DFT results

compound & space group & case & method & remark & result \\
\hline
wz-AlN with a cation-site Sc concentration of 41.7% & - & (0001) film, +2% biaxial strain, Al28Sc20N48 SQS cell, homogeneous polarization switching via the h-BN-like structure & r²SCAN & the same calculation in r2SCAN+rVV10 missed its lab check; real films switch at far lower fields & intrinsic coercive field from the path's steepest slope (forward) 10.5 MV/cm; intrinsic coercive field from the path's steepest slope (backward) 10.8 MV/cm \\
α-quartz silicon dioxide & - & (F_i + N_O) complex, charge +1, spin 1/2, about C1 symmetry, nucleus: O with 2 Si at 1.58 to 1.63 Å, 2.73 Å from the atom with the most spin & HSE & - & isotropic ¹⁷O hyperfine coupling a -0.79 MHz; axial ¹⁷O hyperfine coupling b (A∥ = a + 2b) -4.24 MHz; quadrupole coupling eQVzz/h of ¹⁷O -5.35 MHz; field-gradient asymmetry η 0.33; net spin on the atom (in its Voronoi cell) 0.021 electrons; net p spin on the atom (in its PAW sphere) 0.019 electrons \\
amorphous In-Ga-Zn-O (In:Ga:Zn = 2:2:1) & - & O atom (bonded to 1 In, 1 Ga and 2 Zn at 1.91 to 2.29 Å), defect-free quenched configuration #4 & HSE06 on r²SCAN geometries & such values missed their lab check; a learned potential made the glass & quadrupole coupling C_Q of ¹⁷O -3.65 MHz \\
an isolated pair of neutral Xe and Bi atoms & - & lowest electronic state found, spin-unrestricted & scalar-relativistic r²SCAN & - & expectation value of S² (2.6 Å apart) 0.75; expectation value of S² (2.8 Å apart) 3.76; expectation value of S² (3 Å apart) 3.76; expectation value of S² (3.25 Å apart) 3.75; expectation value of S² (3.5 Å apart) 3.75; expectation value of S² (3.75 Å apart) 3.75 \\
chlorinated α-Al2O3(0001), with 5.1 terminal Cl and 5.1 bridging OH per nm² & - & band of the O-H stretch of OH bonded to three Al (7 modes per cell), simulation cell of 1.4 nm² & rev-vdW-DF2 & not checked against measurements & infrared intensity (per cell, field normal to the surface) 150 km/mol \\
CH3CCH on the (110) surface of tungsten & - & - & rev-vdW-DF2 & this method missed its lab check & adsorption energy (negative if bound) -4.42 eV; formation energy (against CH4(g) and H2(g)) 0.42 eV \\
diamond cubic Si & Fd-3m & Pd on Si's site, charge +1, spin 1/2, about C3v symmetry, nucleus: Pd with 4 Si at 2.38 to 2.40 Å, part of the defect, 2.4 Å from the atom with the most spin & HSE & transition-metal guests' couplings missed their lab check; the orbital term is left out, and may be large & principal ¹⁰⁵Pd hyperfine value (smallest in size) 22.0 MHz; principal ¹⁰⁵Pd hyperfine value (middle in size) 22.0 MHz; principal ¹⁰⁵Pd hyperfine value (largest in size) -50.9 MHz; core-polarization part of the isotropic ¹⁰⁵Pd hyperfine coupling 2.30 MHz \\
bare (10-10) face of AlN & - & surface Al atom (bonded to 3 N, and to O of the adsorbate; 0.1 Å above the adsorbate-free surface's top heavy atom) beside intact adsorbed acetylacetone (enol), surface concentration Γ = 1.08 nm⁻² & r²SCAN on r²SCAN+rVV10 geometries & at best metastable, as a reacted form is lower & Bader charge of Al (ground state) 2.43 e; Bader charge of Al (with the core hole, counting its charge) 2.75 e \\
gaseous Hf(OH) & - & name: hydroxohafnium & binary-encounter-Bethe (BEB) theory on Hartree-Fock orbitals with an ωB97M-V threshold & not checked against measurements; its ionization threshold is unsure; Hartree-Fock's electronic state may differ from DFT's & total electron-impact ionization cross section at 50 eV 7.99 Å²; total electron-impact ionization cross section at 70 eV 7.86 Å²; total electron-impact ionization cross section at 100 eV 7.30 Å²; total electron-impact ionization cross section at 200 eV 5.56 Å²; total electron-impact ionization cross section at 500 eV 3.22 Å²; total electron-impact ionization cross section at 1000 eV 1.95 Å² \\
HfF4 & C2/c & - & rev-vdW-DF2 & has imaginary modes & highest phonon frequency, without LO-TO splitting 687 cm-1; zero-point energy 0.053 eV/atom; vibrational entropy at 298 K per mole of formula units 117.4 J/(mol K) \\
gas-phase reaction SeMe(nPr) → SeMe + nPr & - & - & a collision-limit estimate on ωB97M(2)//PBE0-D3(BJ) & not checked against measurements & log10 of an upper bound on the high-pressure rate constant in s⁻¹ (200 °C) -10.1; log10 of an upper bound on the high-pressure rate constant in s⁻¹ (300 °C) -5.0; log10 of an upper bound on the high-pressure rate constant in s⁻¹ (400 °C) -1.4 \\
unimolecular dissociation pathway Ti(NH2)2⁻ → NH2⁻ + Ti(NH2) in vacuum & - & - & ωB97M-V//ωB97X-D3(BJ) & not checked against measurements & dissociation energy at 0 K 3.79 eV \\
NH2/NH-terminated amorphous Si3N4 (4.3 NH2/nm², 4.3 NH/nm²) & - & reaction N-H* + SiH3(NiPr2) → N-SiH3* + HNiPr2 (SiH3(NiPr2) = (diisopropylamino)silane), at a gas pressure of 10 Pa, in a 1.16 nm² simulation cell & transition-state theory on ωB97M-V//r²SCAN+rVV10 & r2SCAN+rVV10 missed its lab check on sticking probabilities; a lower path may exist; its edge-sharing tetrahedra may be unusually reactive; one patch of a glass that a learned potential made; the slab has a lower form & Arrhenius activation energy of the reaction from the adsorbed state (250 °C) 1.25 eV; log10 of the rate constant of the reaction from the adsorbed state in s⁻¹ (250 °C) -0.6; log10 of the reverse rate constant in s⁻¹ (250 °C) -3.1; log10 of the reaction probability per collision (250 °C) -11.9 \\
fluorite-type CoSi2 & Fm-3m & Ti migration by the vacancy mechanism, path: the lowest for long-range travel, on Co's site, paired with a vacancy of Co & GGA-PBEsol & not checked against measurements & migration barrier 2.85 eV; migration volume (positive if pressure raises the barrier) 6.2 Å³; slope of the migration barrier with tensile biaxial strain in the (001) plane (minimum over orientations) -188 meV/%; slope of the migration barrier with tensile biaxial strain in the (001) plane (maximum over orientations) 70 meV/%; slope of the migration barrier with tensile strain under uniaxial stress along [100] (minimum over orientations) -98 meV/%; slope of the migration barrier with tensile strain under uniaxial stress along [100] (maximum over orientations) 62 meV/% \\
reaction Ru(CH2CHCHCH2)(PhEt)* + O* → Ru(cyclo[C(CHCH3)CHCHCHCHCH])(CH2CHCHCH2)* + OH* on Ru(0001) & - & PhEt: ethylbenzene & rev-vdW-DF2 & the barrier may be too low, as DFT didn't follow the whole path & C-H distance in the transition state (breaking bond) 1.50 Å; H-O distance in the transition state (forming bond) 1.12 Å; magnitude of the transition state's imaginary frequency (rigid slab) 567 cm-1; net Bader charge on the adsorbate in the transition state -0.90 e; zero-point correction to the forward barrier -0.08 eV \\
Ru(0001)/TiN(111)(7 atomic planes, N-terminated, rock salt)/Ru(0001), with hcp Ru on both sides & - & stacking sequence from the bottom, 9:7:9 surface-cell match, coherency strain at most 1.6%, relative azimuthal rotation of close-packed rows between neighbours 19° then 19° & PBEsol + Landauer transport & the same calculation in r2SCAN missed its lab check on sharp joins of pure metals; an idealized interface & specific resistance 1.83 fΩ m²; mean electron reflection probability 75.7 %; Landauer conductance per area 0.4133 ×10¹⁵ S/m² \\
Al2O3/GaN(0001) stack & - & O atom (bonded to 1 Al at 1.78 Å and 1 Ga at 1.85 Å with an angle of 121°; 0.9 Å into the amorphous Al2O3 from the interface at the Ga face (0001) of GaN) in a stack & r²SCAN ΔSCF on HSE06 geometries & atoms' shifts narrowly missed their lab check; one small model of the interface; the glass has partly ordered & core-level O 1s binding-energy shift (relative to the mean line inside the amorphous Al2O3) -1.48 eV \\
amorphous In-Ga-Zn oxide (In:Ga:Zn = 1:2:1) & - & O vacancy holding one H (charge 0; as H on metal; the missing O was bonded to 1 In and 2 Zn; nearest metals Zn at 1.8 Å, Zn at 1.8 Å, In at 2.6 Å, Ga at 3.3 Å and Ga at 3.7 Å) & HSE & not checked against measurements; a learned potential made the glass & energy relative to the mean of the two neighbouring charge states (positive if this form is never stable) 0.87 eV \\
scandium monogermanide (ScGe) & Cmcm & monocrystalline with (001) top facet, current flow in the plane of that facet and normal to [100], zero surface specularity & r²SCAN + a Boltzmann size-effect model & not checked against measurements; its bulk resistivity comes from a calculation that missed its lab check & thin-film resistivity at 295 K (5 nm thick) 94.9 μΩ cm; thin-film resistivity at 295 K (10 nm thick) 62.1 μΩ cm; thin-film resistivity at 295 K (20 nm thick) 46.1 μΩ cm \\
net deposition reaction TiBr4 (g) + 2 Si2H6 (g) -> TiSi2 (s) + 2 SiBr2 (g) + 6 H2 (g) & - & - & r²SCAN+rVV10//rev-vdW-DF2 & this method missed its lab check, putting depositions too far uphill & electronic reaction energy 3.00 eV; reaction free energy with each gas at 1 bar (200 °C) 0.00 eV; reaction free energy with each gas at 1 bar (300 °C) -0.56 eV; reaction free energy with each gas at 1 bar (400 °C) -1.12 eV \\
the gas-phase reaction Al(CH3)3 + SiH3OSiOSiH3 → Al(Si(CH3)(OSiH3)2)(CH3)2 & - & second reactant: a molecular model of a twofold Si, which is a silylene; surface modeled: silica & collision theory for hard spheres 5 Å across & not checked against measurements; no saddle was found, and the real rate may be far lower & log10 of an upper bound on the rate constant in cm³ molecule⁻¹ s⁻¹ (100 °C, high-pressure limit) -9.5; log10 of an upper bound on the rate constant in cm³ molecule⁻¹ s⁻¹ (200 °C, high-pressure limit) -9.4; log10 of an upper bound on the rate constant in cm³ molecule⁻¹ s⁻¹ (300 °C, high-pressure limit) -9.4; log10 of an upper bound on the rate constant in cm³ molecule⁻¹ s⁻¹ (400 °C, high-pressure limit) -9.4 \\
TaN & P-6m2 & WC-type structure, in uniaxial strain normal to (10-10), lateral lattice held & r²SCAN & - & longitudinal modulus (at small strain) 677 GPa \\
wurtzite gallium(III) nitride & - & (H_i + Si_Ga) complex, charge 0, atom: Si with 1 H at 1.59 Å and 4 N at 1.82 to 1.93 Å, part of the defect & HSE06 ΔSCF on r²SCAN geometries & such values missed their lab check; the frozen core may make Si's shifts 10 to 20% too large & core-level Si 2p binding-energy shift (relative to Si on Ga's site at charge +1) -0.79 eV \\
non-crystalline InGaZnO4 formed by cooling at 270 kelvin per picosecond & - & Zn atom (bonded to 4 O; 3.74 Å from the defect) at interstitial H (charge -1; as a hydroxyl; nearest metals Ga at 2.2 Å, Ga at 2.3 Å, Ga at 2.6 Å, Zn at 2.7 Å and Ga at 2.8 Å) & r²SCAN & not checked against measurements; a learned potential made the glass; metals trap two of the electrons, and in HSE06 such forms are almost never as stable as charge +1; includes a lasting rearrangement of the glass; without the cell's charged background, about 0.2 eV higher per unit of positive charge; with the core hole its sign may differ & initial-state Zn 1s binding-energy shift (relative to its element's mean in the defect-free film) -0.38 eV; initial-state Zn 1s binding-energy shift (relative to the same atom without the defect) 0.20 eV \\
polar orthorhombic (Pca2_1) Hf0.5Zr0.5O2, La on 6.25% of cation sites, Si on 3.12% of cation sites, compensating O vacancies on 1.56% of O sites & - & at zero stress, single quasirandom Zr15Hf14La2SiO63 supercell without domain walls, tensor axes: 1 long axis, 3 along P (P = 0 in fluorite) & DFT-LDA & not checked against measurements & piezoelectric constant e33 -1.26 C/m²; piezoelectric constant e31 -0.43 C/m²; piezoelectric constant e32 -1.33 C/m²; piezoelectric constant e15 0.16 C/m²; piezoelectric constant e24 0.80 C/m² \\
the reaction Al(C2H5)3* → Al(C2H5)2* + C2H5* on Al/Ni-terminated NiAl(110) & - & - & rev-vdW-DF2 & this method puts whole depositions too far uphill & reaction energy (each species adsorbed separately) -0.11 eV \\
the gas-phase reaction NHNH → NHN + H & - & - & a collision-limit estimate on PBE0-D3(BJ) with Lindemann falloff & not checked against measurements & log10 of an upper bound on the rate constant in s⁻¹ (300 °C, in 100 Pa of N2) -12.3 \\
gas-phase reaction Si(CH3)3(OCH3) + HOSiH2OSiH2OH → Si(CH3)3(OSiH2OSiH2OH) + CH3OH & - & path: proton relay through the neighboring OH; second reactant: a molecular model of a pair of neighbouring silanols; surface modeled: silica & transition-state theory with Eckart tunneling on r²SCAN-D4//ωB97X-D3(BJ) & not checked against measurements; the direct proton transfer may be lower & log10 of the rate constant in cm³ molecule⁻¹ s⁻¹ (100 °C, high-pressure limit) -32.8; log10 of the rate constant in cm³ molecule⁻¹ s⁻¹ (200 °C, high-pressure limit) -29.7; log10 of the rate constant in cm³ molecule⁻¹ s⁻¹ (300 °C, high-pressure limit) -27.6; log10 of the rate constant in cm³ molecule⁻¹ s⁻¹ (400 °C, high-pressure limit) -26.1 \\
vitreous Ta2O5 & - & reaction Ta-O + NH3 → Ta-NH2 + H-O of one molecule with one Ta-O bond, one bond chosen as representative, 2.07 Å long, coordination 6 O at the attacked Ta and 3 Ta at the leaving O, angles to the bond at that O 106° and 106° & PBE0-D3(BJ) on r²SCAN+rVV10 geometries & barely checked against measurements; a learned potential made the glass; other bonds change too; probably about 0.2 eV too low, to judge by coupled cluster on molecules; the search is unsure in glasses with a metal; the attacked bond doesn't fully break; a higher saddle may lie on the way & transition-state energy (relative to the free gas and the empty glass) 1.67 eV \\
amorphous HfO2 with 6.7 OH/nm² & - & reaction [C2H2N3]* + Hf(NMe2)4 → NMe2* + [C2H2N3]Hf(NMe2)3* (Hf(NMe2)4 = tetrakis(dimethylamido)hafnium) at a full inhibitor layer of 1,2,4-triazole (bound by triazole + OH* → C2H2N3* + H2O; 4.2 per nm²), supercell area of 1.19 nm² & optB88-vdW//r²SCAN+rVV10 & not checked against measurements; one patch of a glass that a learned potential made & reaction energy (from the separated reactants to the adsorbed products) -1.24 eV \\
(Ca, Ta)-codoped w-GaN with Ca on 16.7% and Ta on 8.33% of cation sites & - & 0 GPa, Ga36Ca8Ta4N48 quasirandom supercell, single configuration, one polar domain & r²SCAN & not checked against measurements & elastic constant C11 260 GPa; elastic constant C12 119 GPa; elastic constant C13 103 GPa; elastic constant C33 250 GPa; elastic constant C44 67 GPa \\
boron carbide (B4C) & Cm & H_C defect, at the 2a Wyckoff position with 4 B nearest neighbours, average distance 1.56 Å & DD-RSH-CAM & this method missed its lab check & transition level above valence band (+1/0) 0.48 eV; transition level below conduction band (+1/0) 3.53 eV; transition level above valence band (0/-1) 1.03 eV; transition level below conduction band (0/-1) 2.98 eV \\